First-principles data

Formula  Symmetry  System  Functional  Remark  Result  expt.
K2HgO2  I4/mmm  (100) surface, 7.8 Å film  HSE06@PBE  -  ionisation energy 4.10 eV  -
CoNi$_2$Si$_6$ (100)  I4/mmm  7.6 Å thick film  DFT (PBE)  -  density of states within about 0.2 eV of the Fermi energy 0.261 states/eV per atom  -
CdNiTiTe$_4$  -  neutral antisite cadmium on the tellurium sublattice (next to 3 Ni and 3 Ti) in a sheet, 28-site supercell  DFT (PBE)  -  density of states within about 0.4 eV of the Fermi energy 0.807 states/eV per atom; spin polarisation near the Fermi level 6.08 %  -
K$_2$HgAs  P6$_3$/mmc  -  PET-MAD-S 1.6 (machine-learned potential)  -  heat of formation -0.37 eV per atom  -
wurtzite CdS  P63mc  (11-20) surface, 12.6 Å film  DFT (LDA)  -  ionisation energy 6.16 eV  CdS (P63mc): ionisation energy 7.21 eV
InSc$_2$AlO$_6$  R3  -  MACE-MPA-0 (machine-learned potential)  -  VRH shear modulus G 84.20 GPa; polycrystalline Young's modulus (Hill) 216.5 GPa; elastic constant C$_{11}$ 308.4 GPa; elastic constant C$_{12}$ 132.5 GPa; elastic constant C$_{13}$ 98.69 GPa; elastic constant C$_{33}$ 252.6 GPa  -
rock-salt NbC (110)  -  11.0 Å thick film  MEAM (force field)  -  E$_{surf}$ 2.66 J m⁻²  NbC (Fm-3m): mean surface energy 2.35 J/m²
TiTaMo$_2$  Fm-3m  titanium-site magnesium, 1 of 8 replaced  DFT (PBEsol)  -  energy of substitution 1.73 eV  -
MgAl$_2$Si$_2$  -  (11-20) film, film thickness ~8 Å, plane indexed on the ordered lattice  DFT (PBEsol)  -  a-axis length 6.589 Å; unit-cell parameter b 7.035 Å; avg. NN distance r$_{NN}$ 2.540 Å; vertical distance between the top and bottom atoms 6.505 Å  -
ZrPtGe  F-43m  platinum-site silver, 1 of 8 replaced  vdW-DF-C09  doubtful  net μ$_{spin}$ per cell 0.234 μB; maximum local spin moment 0.017 μB  -
Sb$_4$SSe$_3$I$_4$  Pm  selenium-site chlorine (site 2 of 3), 1 of 6 replaced  PBE+D3(BJ)  -  energy of substitution 0.30 eV  -
WGeSi  I4mm  (110) surface, 9.3 Å film  revPBE  -  theoretical band gap E$_g$ 0.00 eV  -